DFT results

Task: estimate the r2SCAN+rVV10 result for the band of the Si-O stretch of OH bonded to Si (mixed with the motion of the slab's own bonds; 3 modes per cell) at the reacting site after the step O-HfCl3* + O → O-HfOCl2* + Cl (earlier: HfCl4 binds at O-H and loses Cl as HCl) on hydroxylated α-cristobalite SiO₂(101) (single silanols, 4.9 OH/nm²) (in-plane cell area of 1.6 nm²) (remark: not checked against measurements; the product may have lower forms).
Answer: infrared intensity (per cell, field normal to the surface) 12 km/mol

Task: estimate the r2SCAN+rVV10 result for the band of the Zr-F stretch of F bonded to two Zr (mixed with the antisymmetric Zr-F stretch of F bonded to three Zr; the higher in wavenumber of 2 such; 8 modes per cell) on fluorinated monoclinic ZrO2(-111), with 18.0 F per nm² (in-plane cell area of 1.3 nm²) (remark: not checked against measurements; less sure, as it couples to atoms that were held).
Answer: infrared intensity (per cell, field normal to the surface) 63 km/mol

Q: What does r2SCAN+rVV10 give for the band of the antisymmetric Ti-N stretch of N bonded to Mo and five Ti (the lower in wavenumber of 2 such; one mode per cell) at the reacting site after the step MoO2Cl2 → MoO2Cl* + Cl* on bare (100) facet of TiN (in-plane cell area of 1.2 nm²) (remark: not checked against measurements; the product may have lower forms)?
A: The infrared intensity (per cell, field normal to the surface) is 0.0 km/mol.

Q: What does PBEsol give for the band of the symmetric B-Cl stretch of Cl bonded to B (mixed with the motion of the slab's own bonds; Si-B stretch of B bonded to two Cl and Si; the lower in wavenumber of 2 such; one mode per cell) at the reacting site after the step BCl3(g) → BCl2* + Cl* (at two bonded surface atoms (bare Si and bare Si)) on Si(110) surface with all other sites capped by H (in-plane cell area of 1.3 nm²) (remark: not checked against measurements; the product may have lower forms; less sure, as it couples to atoms that were held)?
A: The infrared intensity (per cell, field normal to the surface) is 1.1 km/mol.

Q: What does rev-vdW-DF2 give for the band of the scissor of NH2 bonded to two Mo (one mode per cell) at the reacting site after the step NH3 → NH2* + H* (NH3 dissociates at a bond to H) on Mo(110) bearing 0.5 ML O at threefold hollow sites in a (2×1) arrangement (in-plane cell area of 1.1 nm²) (remark: not checked against measurements; the product may have lower forms)?
A: The infrared intensity (per cell, field normal to the surface) is 31 km/mol.

Task: estimate the PBEsol result for the band of the Al-O stretch of OH bonded to Al and In (2 modes per cell) at the reacting site before the step O-H* + O-AlMe2* → (O)2AlMe* + CH4 (earlier: AlMe3 monomer binds at O-H and loses Me as CH4) on a-InGaZnO₄ with 6.9 surface OH sites per nm² (in-plane cell area of 1.2 nm²) (remark: not checked against measurements; one small patch, and a learned potential made the glass).
Answer: infrared intensity (per cell, field normal to the surface) 11 km/mol

Q: What does r2SCAN+rVV10 give for the band of the symmetric Al-O stretch of O bonded to three Al (mixed with the rock of CH3 bonded to Al; one mode per cell) at the reacting site after the step O-SiMe3* + AlMe3 → O-AlMe2* + SiMe4 (earlier: SiMe3(NMe2) binds at O-H and loses NMe2 as HNMe2) on hydroxylated α-Al2O3(0001), with 15.3 bridging OH per nm² (1.4 nm² cell) (remark: not checked against measurements; the product may have lower forms; less sure, as it couples to atoms that were held)?
A: The infrared intensity (per cell, field normal to the surface) is 0.1 km/mol.

Task: estimate the PBEsol result for the band of the Mo-Cl stretch of Cl bonded to Mo (one mode per cell) at the reacting site after the step MoCl5 → MoCl4* + Cl* on bare m-HfO₂(1̄11) (in-plane cell area of 1.3 nm²) (remark: not checked against measurements; the product may have lower forms).
Answer: infrared intensity (per cell, field normal to the surface) 55 km/mol

Task: estimate the PBEsol result for the band of the rock of CH3 bonded to N (the 3rd highest in wavenumber of 3 such; one mode per cell) at the reacting site after the step SiMe3(NMe2) → SiMe3* + NMe2* on clean Cu(111) (in-plane cell area of 0.9 nm²) (remark: not checked against measurements; the product may have lower forms).
Answer: infrared intensity (per cell, field normal to the surface) 0.0 km/mol

Q: What does r2SCAN+rVV10 give for the band of the antisymmetric N-H stretch of NH2 bonded to Hf (one mode per cell) at the reacting site before the step N-Hf(NH2)(NMe2)2* + NH3 → N-Hf(NH2)2(NMe2)* + HNMe2 (earlier: Hf(NMe2)4 binds at N-H and loses NMe2 as HNMe2, then NH3 replaces the grafted group's NMe2 with NH2, releasing HNMe2) on β-Si₃N₄(0001) with NH₂ and NH coverages of 6.0 and 6.0 nm⁻² (in-plane cell area of 1.5 nm²) (remark: not checked against measurements)?
A: The infrared intensity (per cell, field normal to the surface) is 0.2 km/mol.

Task: estimate the PBEsol result for the band of the N-C stretch of CH3 bonded to N (mixed with the C-C stretch of CH3 bonded to C; 3 modes per cell) at the reacting site after the step Si-H* + Hf(NEtMe)4 → Si-Hf(NEtMe)3* + HNEtMe on H/Si₀.₅Ge₀.₅(100)-(2×1) with two H per dimer (one on each atom) (in-plane cell area of 1.2 nm²) (remark: not checked against measurements; one random arrangement of the alloy; the product may have lower forms; rough, from few k-points).
Answer: infrared intensity (per cell, summed over both in-plane directions) 210 km/mol

Task: estimate the rev-vdW-DF2 result for the band of the antisymmetric C-H stretch of CH3 bonded to three Ru (6 modes per cell) at the reacting site after the step AlMe2* → AlMe* + Me* (earlier: AlMe3 monomer dissociates at its bond to Me) on clean Ru(0001) (in-plane cell area of 1.0 nm²) (remark: not checked against measurements; one Me had left the Al atom beforehand, which the equation doesn't show; the product may have lower forms).
Answer: infrared intensity (per cell, field normal to the surface) 0.0 km/mol

Task: estimate the r2SCAN+rVV10 result for the band of the skeletal bend at Ge bonded to three Ge and N (mixed with the motion of the slab's own bonds; skeletal bend at N bonded to two C and Ge; one mode per cell) at the reacting site after the step Hf(NMe2)4 → Hf(NMe2)3* + NMe2* on clean Ge(100)-p(2×2) with buckled dimers (in-plane cell area of 1.3 nm²) (remark: not checked against measurements; the product may have lower forms).
Answer: infrared intensity (per cell, field normal to the surface) 0.1 km/mol

Q: What does PBEsol give for the band of the symmetric N-C stretch of CH3 bonded to N (one mode per cell) at the reacting site after the step SiMe3(NMe2) → SiMe3* + NMe2* on bare (110) facet of InP (in-plane cell area of 1.5 nm²) (remark: not checked against measurements; the product may have lower forms)?
A: The infrared intensity (per cell, field normal to the surface) is 13 km/mol.

Task: estimate the PBEsol result for the band of the Mo-O stretch of O bonded to Mo and W (mixed with the W-O stretch of O bonded to Mo and W; one mode per cell) at the reacting site before the step MoO2Cl* → MoO2* + Cl* (earlier: MoO2Cl2 dissociates at its bond to Cl) on bare W(110) (1.1 nm² cell) (remark: not checked against measurements; other bonds also changed, which the equation doesn't show).
Answer: infrared intensity (per cell, field normal to the surface) 2.6 km/mol

Task: estimate the r2SCAN+rVV10 result for the band of the Si-Si stretch of SiH bonded to two Cl and Si (mixed with the symmetric Si-Cl stretch of Cl bonded to Si; motion of the slab's own bonds; one mode per cell) at the reacting site after the step SiH2Cl2(g) → SiHCl2* + H* (at the two atoms of one dimer (bare Si and bare Si)) on clean Si0.75Ge0.25(001)-2×1 (2.4 nm² cell) (remark: not checked against measurements; the product may have lower forms).
Answer: infrared intensity (per cell, field normal to the surface) 5.8 km/mol

Q: What does rev-vdW-DF2 give for the band of the rock of CH3 bonded to O (2 modes per cell) at the reacting site before the step OMe* + H* → MeOH (earlier: MeOH dissociates at a bond to H) on bare Ir(111) (1.0 nm² cell) (remark: not checked against measurements)?
A: The infrared intensity (per cell, field normal to the surface) is 7.0 km/mol.

Q: What does PBEsol give for the band of the N-H stretch of weakly hydrogen-bonded NH bonded to three Al (one mode per cell) at the reacting site before the step N-H* + N-Hf(NH2)3* → (N)2Hf(NH2)2* + NH3 (earlier: HfCl4 binds at N-H and loses Cl as HCl, then NH3 replaces the grafted group's Cl with NH2, releasing HCl (three times)) on AlN(101̄0) with NH₂ and H coadsorbed one per site on all first-layer Al and N atoms respectively (in-plane cell area of 0.9 nm²) (remark: not checked against measurements; another conformer than in r2SCAN+rVV10)?
A: The infrared intensity (per cell, field normal to the surface) is 15 km/mol.

Q: What does PBEsol give for the band of the symmetric C-H stretch of CH3 bonded to Al and Rh (one mode per cell) at the reacting site before the step Cl* + AlMe2* → AlMe2Cl (earlier: AlMe2Cl monomer dissociates at its bond to Cl) on bare Rh(111) (1.0 nm² cell) (remark: not checked against measurements)?
A: The infrared intensity (per cell, field normal to the surface) is 1.0 km/mol.